[r²SCAN] Ba2BiIrO6 (P-1), (110) surface, 2 O termination above BiIr, from the bulk band edges: electron affinity = 4.50 eV
[r²SCAN] hexagonal diamond elemental silicon, (0001) surface, Si termination above Si, from the bulk band edges: electron affinity = 4.12 eV [expt.: Si (Fd-3m): electron affinity 4.05 eV (bulk)]
[HSE06] Cs2B12H12 (Fm-3), (111) surface, ending in 3 H over Cs, from the bulk band edges: electron affinity = 0.81 eV
[HSE06] Ba3W2O9 (R-3c), (10-11) surface, O (out of BaO2) termination above BaO (out of BaO2) and O, from the bulk band edges: electron affinity = 2.24 eV